Calculated properties

Task: estimate the PBEsol result for GaGeIO6 (P312) (remark: doubtful).
Answer: static dielectric constant 61.9

Q: What does r2SCANh give for ScSbNi₂O₆ (R3) ((112̄0) plane strained biaxially by -1%) (remark: not the ground state)?
A: The calculated energy gap is 3.90 eV.

Q: What does PBEsol give for Pb₃Sn₂S₃Se₂ (R3m) (remark: without LO-TO splitting)?
A: The highest phonon wavenumber at q = 0 (without LO–TO splitting) is 226 1/cm.

Q: What does r²SCAN give for cubic perovskite BaFeO₃ (under 6 GPa) (remark: without LO-TO splitting)?
A: The highest phonon wavenumber at q = 0 (without LO–TO splitting) is 474 1/cm.

Task: estimate the BLYP result for In₂Al₂PSb₃ (P3m1).
Answer: E_f -0.33 eV/atom

Task: estimate the r²SCAN result for Zn3HgW2O8 (P1) (-2.4% uniaxial strain along [001]).
Answer: strain energy 1.483 meV/atom and uniaxial stress (tension positive) -1.431 GPa

Task: estimate the B3PW91 result for Ca₃PbF₈ (Pm3̄m).
Answer: calculated minimum direct band gap 7.471 eV

Q: What does HSEsol give for PtCoSi (F4̄3m) (at the lattice parameters of PtPdSi)?
A: The calculated energy gap is 0.00 eV.

Task: estimate the PET-OMat-S (machine-learned potential) result for SrAg₂S₂ (P3̄m1).
Answer: stiffness matrix element C44 18.28 GPa, Hill-averaged Poisson ratio 0.324, v_L (polycrystal) 3.983 km/s, transverse acoustic velocity v_T in polycrystalline form 2.032 km/s and Debye temperature from elastic constants 239.6 K

Task: estimate the LDA result for PbTi₄O₉ (C2).
Answer: electron effective mass 3.55 m₀

Task: estimate the WC result for AgAlGeSeS₃ (P1).
Answer: electron effective mass 0.57 m₀

Q: What does rev-vdW-DF2 give for TaTiNb₄Si₄ (P4/m) (+1% (001) biaxial strain, out-of-plane dimension fixed)?
A: The D(E) averaged from about 0.2 eV below to about 0.2 eV above E_F is 0.565 states/eV per atom.

Task: estimate the HSE06 result for Co2PtNi2 (C2/m).
Answer: V/N 12.7 A^3/atom

Q: What does r²SCAN give for La₂NiO₂ (I4/mmm) (at the lattice parameters of La₂NiN₂)?
A: The frequency of the lowest Γ-point optical mode (negative values denote imaginary frequencies) is 95.85 1/cm.

Q: What does MACE-MPA-0 (machine-learned potential) give for bismuth oxytelluride (Bi₂O₂Te) (I4/mmm) ((001) plane strained biaxially by -0.8%)?
A: The V/N is 20.4 A^3/atom.

Task: estimate the PET-OMat-S (machine-learned potential) result for YHfB4 (P6/mmm) (remark: without LO-TO splitting).
Answer: highest phonon wavenumber at q = 0 (without LO–TO splitting) 747 1/cm